HSE06 predicts that Lu₄Al₃GaC₄ (Cm, No. 8) has a density of states within about 0.4 eV of the Fermi level of 0.092 states/eV per atom and an energy of mixing from LuAlC and LuGaC in the Cmcm structure of -1.550 meV/atom.
r2SCAN+rVV10 predicts that substitutional palladium on the ruthenium site (site 2 of 2) in Ru₂Si (Pnma, No. 62) (1 in every 16 substituted) has a density of states within about 0.4 eV of the Fermi level of 0.707 states/eV per atom.
PBEsol gives a neutral Ir vacancy (site 1 of 4) in Cr2Ir9Ni (P4/mmm) (48-atom cell) a density of states within about 0.4 eV of the Fermi level of 0.964 states/eV per atom, a spin polarisation near the Fermi level of 10.95 %, a net spin moment of the cell of 3.877 μB and a largest spin moment on one atom of 0.997 μB.
Measurements on NpAs2 (P4/nmm) find an ordered moment of 1.45 μB (ZrSiS type, for Np). MVS predicts that NpAs₂ (neptunium diarsenide) (P4/nmm, No. 129) has a density of states within about 0.4 eV of the Fermi level of 0.364 states/eV per atom, a spin polarisation near the Fermi level of 11.42 % and a largest spin moment on one atom of 3.101 μB.
r²SCAN predicts that a neutral titanium-site vacancy in ordered Hf₀.₇₅Ti₀.₂₅C (Pmmm, No. 47) (32-atom host supercell) has a density of states within about 0.4 eV of the Fermi level of 0.236 states/eV per atom.
PBEsol predicts that Ti₅Si (R32, No. 155) has a density of states within about 0.4 eV of the Fermi level of 0.990 states/eV per atom.
PBEsol predicts that Th₅Pb₃ (P6₃/mcm, No. 193) has a density of states within about 0.4 eV of the Fermi level of 0.960 states/eV per atom.
mBEEF gives Ti₅TaAl₆ (Cmmm, No. 65) a density of states within about 0.4 eV of the Fermi level of 0.703 states/eV per atom.
mBEEF gives substitutional bismuth on the selenium site in BaTeSe₂ (P4mm, No. 99) (with 3.12% bismuth) (remark: doubtful) a density of states within about 0.4 eV of the Fermi level of 0.228 states/eV per atom.
mBEEF predicts that substitutional germanium on the selenium site (site 2 of 4) in 4Hc-tantalum diselenide (with 12.5% germanium) has a density of states within about 0.4 eV of the Fermi level of 0.604 states/eV per atom.
HSE06 predicts that Cd substituting for Sn in La2Ga2Sn (P4/mbm) (1 in 6) has a density of states within about 0.4 eV of the Fermi level of 0.455 states/eV per atom.
LDA gives Fe₆GaSi (P4/mmm, No. 123) a density of states within about 0.4 eV of the Fermi level of 0.995 states/eV per atom, a spin polarisation near the Fermi level of -3.60 % and a largest spin moment on one atom of 2.512 μB.